Simulation summary

Crystal, System, Functional, Remark, Binding energy (positive if bound) relative to interstitial F 8.6 Å into the Si0.25Ge0.75 (Fermi level at the VBM of Si0.25Ge0.75) [eV], Binding energy (positive if bound) relative to interstitial F 8.6 Å into the Si0.25Ge0.75 (Fermi level at mid-gap of Si0.25Ge0.75) [eV], Binding energy (positive if bound) relative to interstitial F 8.6 Å into the Si0.25Ge0.75 (Fermi level at the CBM of Si0.25Ge0.75) [eV]
Ge dangling bond (backed by two Si and one Ge) with added F near the interface of SiO2 on relaxed Si0.25Ge0.75(001), 1.4 Å into the Si0.25Ge0.75 from interface 1, HSE06, "one site in one model; the site was built around H, so may be tight; a lower structure may be missing; not checked against measurements", 2.07, 1.88, 1.14